Calculated properties

According to r2SCAN, La impurity in Ni2Al3 (P-3m1) (chemical potentials bounded by the elemental phases or spontaneous vacancy formation, competing compounds not considered) (remark: this method missed its lab check; this route is in doubt) has an equilibrium activation energy of diffusion by Ni vacancies, from its most stable site (Ni-rich) of 5.57 eV, an equilibrium activation energy of diffusion by Al vacancies, from its most stable site (Ni-rich) of 1.93 eV, an equilibrium activation energy of diffusion by Ni vacancies, from its most stable site (Al-rich) of 2.50 eV and an equilibrium activation energy of diffusion by Al vacancies, from its most stable site (Al-rich) of 4.18 eV.